* triclinic C26H26F2N2S3 (space group P-1, triclinic): r2SCAN+D3(BJ) (remark: doubtful: it includes the strain energy of another functional's geometry) E_f -0.1 eV/atom